{"formula": "zircon-type HfSiO4", "case": "boron substituting for silicon neighboring boron substituting for silicon, charge -1, spin 1/2, about C1 symmetry, nucleus: O with 1 B at 1.50 Å and 2 Hf at 2.08 to 2.22 Å, 2.86 Å from the atom with the most spin", "xc": "r²SCAN on HSE06 geometries", "remark": "this charge is never the stable one; in a test radical the isotropic part was over 25% off the all-electron value", "isotropic ¹⁷O hyperfine coupling a [MHz]": -6.59, "axial ¹⁷O hyperfine coupling b (A∥ = a + 2b) [MHz]": -7.69}
{"formula": "sapphire (Al2O3)", "case": "gallium substituting for aluminum neighboring yttrium substituting for aluminum, charge -1, spin 1/2, about C1 symmetry, nucleus: O with 3 Al at 1.84 to 1.94 Å and 1 Ga at 1.94 Å, 1.94 Å from the atom with the most spin", "xc": "PBEsol on HSE06 geometries", "remark": "this charge is never the stable one", "isotropic ¹⁷O hyperfine coupling a [MHz]": -122, "axial ¹⁷O hyperfine coupling b (A∥ = a + 2b) [MHz]": -11.5, "quadrupole coupling eQVzz/h of ¹⁷O [MHz]": 1.86, "net spin on the atom (in its Voronoi cell) [electrons]": 0.080}
{"formula": "monoclinic HfO2", "case": "lanthanum substituting for hafnium neighboring lithium in an interstitial position, charge +1, spin 1/2, about C1 symmetry, nucleus: O with 1 Li at 2.02 Å, 2 Hf at 2.03 to 2.11 Å, 1 O at 2.13 Å and 1 La at 2.45 Å, 2.13 Å from the atom with the most spin", "xc": "r²SCAN on HSE06 geometries", "remark": "in a test radical the isotropic part was over 25% off the all-electron value", "isotropic ¹⁷O hyperfine coupling a [MHz]": -70.7, "axial ¹⁷O hyperfine coupling b (A∥ = a + 2b) [MHz]": -60.4}
{"formula": "monoclinic ZrO2", "case": "germanium substituting for zirconium neighboring an oxygen self-interstitial, charge +1, spin 1/2, about C1 symmetry, nucleus: O with 1 Ge at 1.86 Å and 2 Zr at 2.08 to 2.19 Å, 3.33 Å from the atom with the most spin", "xc": "DD-PBE0 on HSE06 geometries", "isotropic ¹⁷O hyperfine coupling a [MHz]": -9.34, "axial ¹⁷O hyperfine coupling b (A∥ = a + 2b) [MHz]": -7.52, "quadrupole coupling eQVzz/h of ¹⁷O [MHz]": -4.08, "net spin on the atom (in its Voronoi cell) [electrons]": 0.042}
{"formula": "C-type Y2O3", "case": "silicon substituting for yttrium neighboring an oxygen vacancy defect, charge +2, spin 1/2, on the Y site with 6 O at a mean 2.28 Å, about C1 symmetry, nucleus: O with 4 Y at 2.20 to 2.36 Å, 6.06 Å from the atom with the most spin", "xc": "HSE06", "isotropic ¹⁷O hyperfine coupling a [MHz]": -10.6, "axial ¹⁷O hyperfine coupling b (A∥ = a + 2b) [MHz]": -1.39, "quadrupole coupling eQVzz/h of ¹⁷O [MHz]": -0.73, "field-gradient asymmetry η": 0.47, "net spin on the atom (in its Voronoi cell) [electrons]": 0.010, "net s spin on the atom (in its PAW sphere) [electrons]": 0.001}
{"formula": "HfZrO4", "sg": "Pc", "case": "F on O's site next to La on Hf's site, polar orthorhombic phase, Hf and Zr in alternate (001) planes, charge -1, spin 1/2, on the O site with 1 Hf and 2 Zr at a mean 2.11 Å, about C1 symmetry, nucleus: O with 2 Zr at 2.14 to 2.15 Å and 2 Hf at 2.14 to 2.19 Å, 2.15 Å from the atom with the most spin", "xc": "DD-PBE0 on HSE06 geometries", "isotropic ¹⁷O hyperfine coupling a [MHz]": -3.13, "axial ¹⁷O hyperfine coupling b (A∥ = a + 2b) [MHz]": -7.07, "quadrupole coupling eQVzz/h of ¹⁷O [MHz]": -0.76, "net spin on the atom (in its Voronoi cell) [electrons]": 0.086}
{"formula": "low quartz (SiO2)", "case": "magnesium substituting for silicon neighboring tin substituting for silicon, charge -1, spin 1/2, about C1 symmetry, nucleus: O with 2 Si at 1.61 to 1.63 Å, 4.64 Å from the atom with the most spin", "xc": "DD-PBE0 on HSE06 geometries", "remark": "HSE06, which gave the structure, may spread the hole too far", "isotropic ¹⁷O hyperfine coupling a [MHz]": -1.52, "axial ¹⁷O hyperfine coupling b (A∥ = a + 2b) [MHz]": -2.37, "quadrupole coupling eQVzz/h of ¹⁷O [MHz]": -5.43, "net spin on the atom (in its Voronoi cell) [electrons]": 0.011}
{"formula": "rutile GeO2", "case": "cobalt substituting for germanium, charge -2, spin 3/2, about D2h symmetry, nucleus: O with 3 Ge at 1.86 to 1.90 Å, 4.38 Å from the atom with the most spin, mean of 2 alike", "xc": "PBEsol on HSE06 geometries", "isotropic ¹⁷O hyperfine coupling a [MHz]": -5.99, "axial ¹⁷O hyperfine coupling b (A∥ = a + 2b) [MHz]": -0.29, "quadrupole coupling eQVzz/h of ¹⁷O [MHz]": 7.35, "net spin on the atom (in its Voronoi cell) [electrons]": 0.005}
{"formula": "MgO", "sg": "Fm-3m", "case": "aluminum substituting for magnesium neighboring a magnesium vacancy defect, charge +1, spin 1, about C2v symmetry, nucleus: O with 5 Mg at 2.14 to 2.23 Å, with the most spin, mean of 2 alike", "xc": "PBEsol on HSE06 geometries", "isotropic ¹⁷O hyperfine coupling a [MHz]": -11.3, "axial ¹⁷O hyperfine coupling b (A∥ = a + 2b) [MHz]": -35.4, "quadrupole coupling eQVzz/h of ¹⁷O [MHz]": -8.25, "net spin on the atom (in its Voronoi cell) [electrons]": 0.485}
{"formula": "rutile (TiO2)", "case": "magnesium substituting for titanium neighboring hydrogen in an interstitial position, charge 0, spin 1/2, about C1 symmetry, nucleus: O with 3 Ti at 1.93 to 1.98 Å, 2.69 Å from the atom with the most spin", "xc": "PBEsol on HSE06 geometries", "remark": "this charge is never the stable one", "isotropic ¹⁷O hyperfine coupling a [MHz]": -3.12, "axial ¹⁷O hyperfine coupling b (A∥ = a + 2b) [MHz]": -6.45, "quadrupole coupling eQVzz/h of ¹⁷O [MHz]": 0.93, "net spin on the atom (in its Voronoi cell) [electrons]": 0.040}
{"formula": "beta-Ga2O3", "sg": "C2/m", "case": "antimony substituting for gallium, charge +1, spin 1/2, on the Ga site with 6 O at a mean 2.00 Å, about Cs symmetry, nucleus: O with 3 Ga at 1.89 to 2.12 Å and 1 Sb at 2.17 Å, 2.17 Å from the atom with the most spin, mean of 2 alike", "xc": "r²SCAN on HSE06 geometries", "remark": "this charge is never the stable one; in a test radical the isotropic part was over 25% off the all-electron value", "isotropic ¹⁷O hyperfine coupling a [MHz]": -98.7, "axial ¹⁷O hyperfine coupling b (A∥ = a + 2b) [MHz]": -12.9}